First-principles data

SevenNet-0 (machine-learned potential) predicts that SnHf2Mg2O8 (space group C2/m) has a Hill-averaged shear modulus G_H of 43.81 GPa, a modulus of elasticity (Hill average) of 116.3 GPa, a polycrystalline Poisson's ratio ν (Hill average) of 0.327, a longitudinal sound velocity v_l (polycrystalline) of 5.144 km/s, a transverse elastic wave velocity in the polycrystal of 2.608 km/s and a θ_D from elastic constants of 370.8 K.
DFT (PBEsol) gives MnZrGe (space group I4/mmm) (+2.25% uniaxial strain along [001]) a DOS within ~0.2 eV of E_F of 0.732 states/eV per atom, a spin polarization P close to the Fermi level of 24.07 %, a largest local spin magnetic moment μ_spin of 2.009 Bohr magnetons, a MAE per atom (> 0 for easy axis) of 0.125 meV atom⁻¹, a uniaxial magnetocrystalline anisotropy constant K_u (positive for easy axis) of 1.251 MJ/m³ and an orbital magnetic moment μ_L of the most magnetic species of 0.014 Bohr magnetons.